Simulation summary

Formula & System & Theory & Remark & Result \\
\hline
bare IrO2(110) & recoil ejection of O from the surface, kick along the outward normal to the O atom, which has 2 O-Ir bonds to the surface and is outermost, 1.20 nm² cell at 0 K & r2SCAN molecular dynamics & not checked against measurements; r2SCAN probably overstates the slab's magnetism & threshold recoil energy 5.76 eV; ratio of the threshold recoil energy to the frozen-atom removal energy 1.03 \\
F/W(110) at a coverage of 4.7 atoms/nm² & recoil ejection of WF from the surface, kick along the outward normal to the group WF as a whole with ligands that it shared with its neighbours, which has 10 W-W, 1 W-F and 1 F-W bonds to the surface and whose W lies 1.52 Å below the highest atom, 0.85 nm² cell at 0 K & r2SCAN molecular dynamics & this method missed its lab check on differences between elements' cohesive energies; it passes close to another atom; the threshold for a recoil of one of its atoms alone could be quite different & threshold recoil energy 11.4 eV; ratio of the threshold recoil energy to the frozen-atom removal energy 1.16 \\
rearranged form of bare monoclinic HfO2(001), then modified (O replaced by 2 F: 8.5 per nm²) & recoil ejection of HfF from the surface, kick along the outward normal to the group HfF as a whole, which has 1 Hf-O and 5 Hf-F bonds to the surface and whose Hf lies 1.57 Å below the highest atom, 1.06 nm² cell at 0 K & r2SCAN molecular dynamics & not checked against measurements; may be off, as the trajectory didn't conserve energy well; the threshold for a recoil of one of its atoms alone could be quite different & threshold recoil energy (at which the Hf leaves as HfF4) 6.21 eV \\
HCl-modified (5.4 nm⁻²) reconstructed a-Al₂O₃ surface with OH & recoil ejection of AlCl3 from the surface, kick along the outward normal to the group AlCl3 as a whole, which has 1 Al-O bond to the surface and whose Al lies 1.57 Å below the highest atom, 1.11 nm² cell at 0 K & r2SCAN molecular dynamics & not checked against measurements; may be off, as the trajectory didn't conserve energy well; a learned potential made the glass; the threshold for a recoil of one of its atoms alone could be quite different & threshold recoil energy 5.14 eV; ratio of the threshold recoil energy to the frozen-atom removal energy 1.16 \\
initially bare Ru(0001), then modified (added O: 7.9 per nm²) & recoil ejection of O from the surface, kick along the outward normal to the O atom, which has 3 O-Ru bonds to the surface and is outermost, 0.76 nm² cell at 0 K & r2SCAN molecular dynamics & this method missed its lab check on differences between elements' cohesive energies & threshold recoil energy 5.65 eV; ratio of the threshold recoil energy to the frozen-atom removal energy 1.03 \\
initially bare Al(111), then modified (added H: 3.6 per nm²) & recoil ejection of AlH from the surface, kick along the outward normal to the group AlH as a whole, which has 6 Al-Al bonds to the surface and whose Al lies 1.61 Å below the highest atom, 0.83 nm² cell at 0 K & r2SCAN molecular dynamics & this method missed its lab check on differences between elements' cohesive energies & threshold recoil energy 3.54 eV; ratio of the threshold recoil energy to the frozen-atom removal energy 1.12 \\